First-principles data

orthorhombic Sr₄Ag (010) surface (Fdd2, No. 43), 7.5 Å slab
functional: PET-OMAD-S (machine-learned potential)
specific surface energy: 0.41 J m⁻²

orthorhombic MnFe₅Co₆ (Immm, No. 71), Mn_Co⁰ (next to 6 Fe and 2 Mn), 24 atoms per supercell, pure elements as reference
functional: MACE-MPA-0 (machine-learned potential)
ΔEf: 0.64 eV

monoclinic HfTa₄C₂N₂ (C2/m, No. 12)
functional: SG4
volume: 11.9 A^3/atom

Li2BeSi (Imm2)
functional: SevenNet-l3i5 (machine-learned potential)
volume: 11.9 A^3/atom

trigonal LaScPt₂Ge₂ (101̄0) surface (P3̄m1, No. 164), 15.1 Å slab
functional: r²SCAN
near-Fermi-level density of states (DOS, window half-width ≈ 0.2 eV): 0.480 states/eV per atom

Hf3Si (Pm-3n), Ta substituting for Hf, 1 in 24
functional: rev-vdW-DF2
near-Fermi-level density of states (DOS, window half-width ≈ 0.4 eV): 1.076 states/eV per atom

tetragonal TiMoC (110) surface (I4₁md, No. 109), 7.5 Å slab
functional: BEEF-vdW
E_vac − EF: 3.81 eV

triclinic SnGe₁₁ (P1, No. 1), Sb_Ge (site 9 of 11), 1 out of 33
functional: r²SCAN
substitution energy E_sub: 0.82 eV

Hf2ZrAl (P4/mmm), neutral Hf-on-Zr antisite, 32-atom cell
functional: r²SCAN+SOC
near-Fermi-level density of states (DOS, window half-width ≈ 0.4 eV): 0.784 states/eV per atom

orthorhombic Ag₂Cu₇Al₃ (010) surface (Imm2, No. 44), 16.6 Å slab
functional: LDA
E_vac − EF: 4.72 eV

monoclinic FrAgF₅ (C2/m, No. 12), Cuᵢ⁰, calculated in a cell of 28 atoms
functional: r²SCAN
near-Fermi-level density of states (DOS, window half-width ≈ 0.4 eV): 0.248 states/eV per atom

monoclinic RhCuSe₄ (100) surface (P2/m, No. 10), 14.4 Å slab
functional: r²SCAN+SOC
remark: doubtful: it includes the strain energy of another functional's geometry
specific surface energy: 0.46 J m⁻²

monoclinic La₂NiGeO₆ (C2/m, No. 12), In_Ge, 1 out of 4
functional: r²SCAN+rVV10
remark: not the ground state
total magnetization of the cell: 7 μB
highest spin moment of any atom: 1.625 μB

monoclinic Cd₄HgSeTe₄ (010) surface (Cm, No. 8), 6.8 Å slab
functional: PBEsol
specific surface energy: 0.28 J m⁻²

rhombohedral CuGeAsTe (R3m, No. 160), Si_As, 1 out of 7
functional: r²SCAN
cell parameter a: 4.081 Å
c lattice constant: 20.20 Å
⟨dNN⟩ (dopant site, 4-fold coordination): 2.429 Å
ΔV_atom/V_atom: -1.104 %

Ba3SrTa2O9 (P-3m1), Ni substituting for Ta, 1 in 4
functional: r²SCAN
total magnetization of the cell: 1 μB
highest spin moment of any atom: 0.227 μB

BaCd (Pm-3m), (110) surface, 11.7 Å film
functional: PET-MAD-S 1.6 (machine-learned potential)
specific surface energy: 0.43 J m⁻²

hexagonal cobalt monosulfide (101̄0) surface, 5.7 Å slab
functional: PBEsol
E_vac − EF: 5.31 eV
observed: CoS (P63/mmc): work function = 4.21 eV (powder, UPS)

HgGeS, (112̄0) thin film, thickness ~9 Å, Pb replacing the outermost Ge atoms
functional: LDA
theoretical direct gap Eg,dir: 0.867 eV

tetragonal CaZn₃Al (I4mm, No. 107)
functional: r²SCAN
volume: 19.1 A^3/atom

Co2NiCuAl4 (P4/mmm)
functional: PBEsol
near-Fermi-level density of states (DOS, window half-width ≈ 0.4 eV): 0.538 states/eV per atom
spin polarization ratio near the Fermi energy: -4.23 %
highest spin moment of any atom: 0.284 μB

orthorhombic HfTi₇N₈ (Cmmm, No. 65), V_Ti⁰ (site 3 of 4), 32 atoms per supercell, pure elements as reference
functional: SOGGA
remark: doubtful: it includes the strain energy of another functional's geometry
ΔEf: 3.70 eV

tetragonal FeAlGe (P4₂/mmc, No. 131), Ni_Fe, 1 out of 8
functional: r²SCAN
cell parameter a: 4.041 Å
c lattice constant: 5.319 Å
⟨dNN⟩ (dopant site, 10-fold coordination): 2.482 Å
ΔV_atom/V_atom: 0.444 %

orthorhombic SrPd₅Bi₂ (001) surface (Immm, No. 71), 5.7 Å slab
functional: mTASK
E_vac − EF: 3.86 eV

Ba3Hf2InO9 (P-3m1)
functional: SCAN+rVV10
near-Fermi-level density of states (DOS, window half-width ≈ 0.4 eV): 0.690 states/eV per atom

rhombohedral Cd₂Zn₃Se₅ (112̄0) surface (R3m, No. 160), 6.1 Å slab
functional: HSE06
specific surface energy: 0.34 J m⁻²

Mn₃P, (001) thin film, with a thickness of about 9 Å
functional: PBEsol
remark: not the ground state; doubtful
cell parameter a: 3.442 Å
cell length b: 14.80 Å
mean distance to the closest neighbouring atom: 2.262 Å
geometric thickness (center to center of the outermost atoms): 7.222 Å

tetragonal MgSc₃Ru₂ (110) surface (P4/mmm, No. 123), 4.5 Å slab
functional: PBEsol
remark: doubtful
near-Fermi-level density of states (DOS, window half-width ≈ 0.2 eV): 0.719 states/eV per atom

orthorhombic Cu₂GeSTe₂ (100) surface (Imm2, No. 44), 4.2 Å slab
functional: r²SCAN+SOC
electron affinity (EA): 3.90 eV

tetragonal CrIr₆Pd (P4/mmm, No. 123)
functional: PBEsol
theoretical band gap: 0.00 eV

orthorhombic Sn₃Ge₄Si₃ (Imm2, No. 44)
functional: HSE06
theoretical widest band gap in the vicinity of the Fermi level: 0.663 eV
theoretical HOMO-LUMO energy gap ΔEHL: 0.663 eV

hexagonal Ag₆InSn (P6̄m2, No. 187), Ga_Sn, 1 out of 6
functional: r²SCAN
substitution energy E_sub: -0.03 eV